Computed values

Formula & Symmetry & System & Functional & Remark & Result & lab value \\
\hline
Ti2Hf3S4Se6 & Cm, no. 8 & atomically thin sheet, 1 layer & vdW-DF & - & ionization potential 5.59 eV & - \\
Mn2GeS4 & Fd-3m, no. 227 & - & HSE12s & - & highest spin magnetic moment among all atomic sites 4.578 μB & Mn2GeS4 (orthorhombic, Pnma): ordered moment = 4.7 μB (for Mn, 4.2 K) \\
Hg5GaMg2Te8 & P1, no. 1 & close pair & r2SCAN+D4 & doubtful: it includes the strain energy of another functional's geometry & defect pairing energy (negative when pairing is favourable) 0.444 eV & - \\
Ti5Se4 & I4/m & Na substituting for Ti (7-fold site), 6.67% Na & r²SCAN & - & unit-cell parameter c 3.553 Å; average distance from the dopant site to its 7 nearest neighbors 2.788 Å; atomic volume change ΔΩ/Ω_0 3.446 % & - \\